{"compound": "SnSb2Se2Te2", "space_group": "R3m", "system": "uniaxially strained by +3% along [1-100], zero transverse strain", "method": "rev-vdW-DF2", "average nearest-neighbor distance ⟨dNN⟩ [angstrom]": 2.946, "min. Se–1NN distance [angstrom]": 2.847, "distance from Se to its farthest first-shell neighbor [angstrom]": 3.332}
{"compound": "MoIr2B4", "space_group": "Immm", "system": "at the lattice parameters of MoCo2B4", "method": "GGA-PBE", "average nearest-neighbor distance ⟨dNN⟩ [angstrom]": 1.921, "average Ir-site bond length (7 nearest neighbors) [angstrom]": 2.171}
{"compound": "CuRuRhNi", "space_group": "F-43m", "system": "at the lattice parameters of CuRuCoNi", "method": "GGA-PBEsol", "average nearest-neighbor distance ⟨dNN⟩ [angstrom]": 2.477, "average Rh-site bond length (8 nearest neighbors) [angstrom]": 2.477}
{"compound": "zinc telluride", "space_group": "Cmcm", "method": "GGA-PBEsol", "average nearest-neighbor distance ⟨dNN⟩ [angstrom]": 2.839, "lattice constant a [angstrom]": 3.998, "unit-cell parameter b [angstrom]": 6.937, "unit-cell parameter c [angstrom]": 6.605, "average Zn-site bond length (8 nearest neighbors) [angstrom]": 2.955}
{"compound": "Sb2SeTe2", "system": "sheet, -1.5% biaxial strain in its plane", "method": "GGA-PBEsol", "average nearest-neighbor distance ⟨dNN⟩ [angstrom]": 2.922, "vertical distance between the top and bottom atoms [angstrom]": 7.334, "min. Sb–1NN distance [angstrom]": 2.789, "distance from Sb to its farthest first-shell neighbor [angstrom]": 3.121}
{"compound": "Ge2Y2Te5", "space_group": "P-3m1", "system": "-1.5% uniaxial strain along [1-100], other dimensions held", "method": "rev-vdW-DF2", "average nearest-neighbor distance ⟨dNN⟩ [angstrom]": 2.974, "min. Y–1NN distance [angstrom]": 2.956, "distance from Y to its farthest first-shell neighbor [angstrom]": 3.205}
{"compound": "ordered In0.5Al0.5N", "space_group": "R-3m", "system": "ε_biax = +1% in the (0001) plane, all other strains zero", "method": "GGA-PBEsol", "average nearest-neighbor distance ⟨dNN⟩ [angstrom]": 2.155, "min. N–1NN distance [angstrom]": 2.106, "distance from N to its farthest first-shell neighbor [angstrom]": 2.301}
{"compound": "MnNb2O6", "space_group": "P42/mnm", "system": "on the lattice of MgNb2O6", "method": "GGA-PBEsol", "average nearest-neighbor distance ⟨dNN⟩ [angstrom]": 1.990, "average Mn-site bond length (6 nearest neighbors) [angstrom]": 2.090}
{"compound": "BiGaO2Te", "space_group": "I4mm", "system": "at the lattice parameters of BiInO2Te", "method": "DFT-LDA", "average nearest-neighbor distance ⟨dNN⟩ [angstrom]": 2.384, "average Ga-site bond length (4 nearest neighbors) [angstrom]": 2.067}
{"compound": "AlHf2VO8", "space_group": "I-4", "system": "+3.6% biaxial strain in the (001) plane, other dimensions held", "method": "GGA-PBE", "average nearest-neighbor distance ⟨dNN⟩ [angstrom]": 1.890, "min. V–1NN distance [angstrom]": 1.774, "distance from V to its farthest first-shell neighbor [angstrom]": 1.774}
{"compound": "La6ZnSnC2", "space_group": "P4/mmm", "system": "at the lattice parameters of La6ZnGeC2", "method": "GGA-PBEsol", "average nearest-neighbor distance ⟨dNN⟩ [angstrom]": 2.751, "average Sn-site bond length (12 nearest neighbors) [angstrom]": 3.622}
{"compound": "MnRh2O4", "space_group": "Fd-3m", "system": "+2.25% [001]/[110] shear strain", "method": "GGA-PBE", "average nearest-neighbor distance ⟨dNN⟩ [angstrom]": 2.051, "min. O–1NN distance [angstrom]": 2.040, "distance from O to its farthest first-shell neighbor [angstrom]": 2.073}
{"compound": "La3Tl", "space_group": "Pm-3m", "system": "ε_biax = +2.4% in the (001) plane, all other strains zero", "method": "r²SCAN", "average nearest-neighbor distance ⟨dNN⟩ [angstrom]": 3.628, "min. Tl–1NN distance [angstrom]": 3.628, "distance from Tl to its farthest first-shell neighbor [angstrom]": 3.670}
{"compound": "Sc4InAlN6", "space_group": "Cm", "system": "+1.8% [100]/[010] shear strain", "method": "GGA-PBEsol", "average nearest-neighbor distance ⟨dNN⟩ [angstrom]": 2.163, "min. In–1NN distance [angstrom]": 2.234, "distance from In to its farthest first-shell neighbor [angstrom]": 2.320}
{"compound": "Co5Pd3", "space_group": "Pm", "system": "ε_biax = +1% in the (100) plane, all other strains zero", "method": "GGA-PBEsol", "average nearest-neighbor distance ⟨dNN⟩ [angstrom]": 2.481, "min. Pd–1NN distance [angstrom]": 2.546, "distance from Pd to its farthest first-shell neighbor [angstrom]": 2.829}
{"compound": "LiSbSe2", "space_group": "Cm", "system": "at the lattice parameters of LiAsSe2", "method": "GGA-PBEsol", "average nearest-neighbor distance ⟨dNN⟩ [angstrom]": 2.604, "average Sb-site bond length (3 nearest neighbors) [angstrom]": 2.654}
{"compound": "Pd5AlI2", "system": "sheet, +0.75% uniaxial strain in its plane, at right angles to a shortest lattice vector", "method": "GGA-PBEsol", "average nearest-neighbor distance ⟨dNN⟩ [angstrom]": 2.671, "vertical distance between the top and bottom atoms [angstrom]": 7.131, "min. Pd–1NN distance [angstrom]": 2.658, "distance from Pd to its farthest first-shell neighbor [angstrom]": 2.851, "in-plane transverse strain [%]": -0.160}
{"compound": "PtNi3Si4", "space_group": "P4/mmm", "system": "at the lattice parameters of PtNi3Ge4", "method": "GGA-PBEsol", "average nearest-neighbor distance ⟨dNN⟩ [angstrom]": 2.559, "average Si-site bond length (14 nearest neighbors) [angstrom]": 2.762}
{"compound": "HfZr3Se6S2", "system": "sheet", "method": "GGA-PBEsol", "average nearest-neighbor distance ⟨dNN⟩ [angstrom]": 2.612, "vertical distance between the top and bottom atoms [angstrom]": 3.203, "lattice constant a [angstrom]": 7.400, "unit-cell parameter b [angstrom]": 12.81, "average Zr-site bond length (6 nearest neighbors) [angstrom]": 2.645}
{"compound": "Fe2CoCu", "space_group": "P2/m", "system": "ε_biax = +3.6% in the (001) plane, all other strains zero", "method": "GGA-PBE", "average nearest-neighbor distance ⟨dNN⟩ [angstrom]": 2.566, "min. Fe–1NN distance [angstrom]": 2.566, "distance from Fe to its farthest first-shell neighbor [angstrom]": 2.636}
{"compound": "BST50", "space_group": "Fm-3m", "system": "+1.5% [110]/[001] shear strain", "method": "GGA-PBE", "average nearest-neighbor distance ⟨dNN⟩ [angstrom]": 2.154, "min. Ba–1NN distance [angstrom]": 2.803, "distance from Ba to its farthest first-shell neighbor [angstrom]": 2.833}
{"compound": "CaZnCl4", "system": "sheet, isotropic in-plane strain of +0.75%", "method": "GGA-PBE", "average nearest-neighbor distance ⟨dNN⟩ [angstrom]": 2.550, "vertical distance between the top and bottom atoms [angstrom]": 2.805, "min. Cl–1NN distance [angstrom]": 2.477, "distance from Cl to its farthest first-shell neighbor [angstrom]": 2.756}
{"compound": "Al2Ru", "space_group": "Fm-3m", "system": "at the lattice parameters of Al2Cu", "method": "DFT-LDA", "average nearest-neighbor distance ⟨dNN⟩ [angstrom]": 2.453, "average Ru-site bond length (8 nearest neighbors) [angstrom]": 2.453}
{"compound": "Rb6AuCuO2", "space_group": "P-6m2", "system": "at the lattice parameters of Cs6AuCuO2", "method": "GGA-PBEsol", "average nearest-neighbor distance ⟨dNN⟩ [angstrom]": 2.919, "average Rb-site bond length (2 nearest neighbors) [angstrom]": 2.677}